{"compound": "AgTl intermetallic", "space_group": "No. 123", "system": "on the lattice of AgCd", "method": "r2SCAN", "remark": "doubtful: it relaxed to a cell whose proportions differ from the given one's by over 8%", "DOS within ~0.2 eV of EF [states/eV per atom]": 0.311, "mean Fermi speed [10⁵ m/s]": 12.71}
{"compound": "palladium rhenium selenide (PdReSe4)", "space_group": "No. 156", "system": "at 1.5 GPa", "method": "LDA", "DOS within ~0.2 eV of EF [states/eV per atom]": 0.760, "spin polarisation of the electronic states near the Fermi level [%]": 43.85, "maximum site-projected spin moment [μ_B]": 0.664}
{"compound": "Pb4C3Ge", "space_group": "No. 38", "method": "PBE", "DOS within ~0.2 eV of EF [states/eV per atom]": 0.219}
{"compound": "FeCoNi2", "space_group": "F-43m", "method": "revPBE", "DOS within ~0.2 eV of EF [states/eV per atom]": 1.107, "mean Fermi speed [10⁵ m/s]": 2.252, "spin polarisation of the electronic states near the Fermi level [%]": -70.58, "maximum site-projected spin moment [μ_B]": 2.736}
{"compound": "Ag3Cu3Sn2 intermetallic", "space_group": "No. 25", "system": "+2% biaxial strain in the (001) plane, other dimensions held", "method": "PBEsol", "DOS within ~0.2 eV of EF [states/eV per atom]": 0.275, "average in-plane stress (tensile positive) [GPa]": 4.170}
{"compound": "TiNiSi4", "space_group": "R-3m", "system": "-1% uniaxial strain along [11-20]", "method": "r2SCAN", "DOS within ~0.2 eV of EF [states/eV per atom]": 0.312}
{"compound": "CuIn", "space_group": "R-3m", "method": "r2SCAN", "DOS within ~0.2 eV of EF [states/eV per atom]": 0.347, "mean Fermi speed [10⁵ m/s]": 12.54}
{"compound": "BaCu3Ga4 intermetallic", "space_group": "No. 123", "system": "+1.5% biaxial strain in the (001) plane", "method": "r2SCAN", "DOS within ~0.2 eV of EF [states/eV per atom]": 0.422}
{"compound": "MnCuCd2 intermetallic", "space_group": "No. 123", "system": "-2.4% biaxial strain in the (001) plane", "method": "LDA", "DOS within ~0.2 eV of EF [states/eV per atom]": 0.593, "spin polarisation of the electronic states near the Fermi level [%]": -50.23, "maximum site-projected spin moment [μ_B]": 3.993}
{"compound": "LaPt2GeSi", "space_group": "No. 25", "method": "LDA", "DOS within ~0.2 eV of EF [states/eV per atom]": 0.534}
{"compound": "gold tin antimonide (AuSn2Sb2)", "space_group": "No. 21", "system": "-2.25% uniaxial strain along [100], other dimensions held", "method": "PBEsol", "DOS within ~0.2 eV of EF [states/eV per atom]": 0.480, "energy difference ΔE with respect to the unstrained lattice [meV atom⁻¹]": 4.184, "applied uniaxial stress (σ > 0 for tension) [GPa]": -2.465}
{"compound": "GeC3Si6", "space_group": "No. 8", "system": "-1% biaxial strain in the (001) plane", "method": "PBEsol", "DOS within ~0.2 eV of EF [states/eV per atom]": 0.145, "energy difference ΔE with respect to the unstrained lattice [meV atom⁻¹]": 2.302, "average in-plane stress (tensile positive) [GPa]": -2.413}
{"compound": "TaSe2", "system": "sheet", "method": "r2SCAN", "DOS within ~0.2 eV of EF [states/eV per atom]": 0.592}
{"compound": "SnReS4", "space_group": "P3m1", "method": "rev-vdW-DF2", "DOS within ~0.2 eV of EF [states/eV per atom]": 0.432, "spin polarisation of the electronic states near the Fermi level [%]": 71.17, "maximum site-projected spin moment [μ_B]": 0.772}
{"compound": "Mn2Ir4HgGe", "space_group": "R-3m", "system": "+3% biaxial strain in the (0001) plane, other dimensions held", "method": "PBEsol", "DOS within ~0.2 eV of EF [states/eV per atom]": 0.627, "spin polarisation of the electronic states near the Fermi level [%]": 83.02, "maximum site-projected spin moment [μ_B]": 3.544}
{"compound": "cadmium cobalt oxide (CdCo3O4)", "space_group": "No. 6", "method": "PBEsol", "remark": "not the ground state", "DOS within ~0.2 eV of EF [states/eV per atom]": 0.751, "spin polarisation of the electronic states near the Fermi level [%]": -69.27, "maximum site-projected spin moment [μ_B]": 2.508}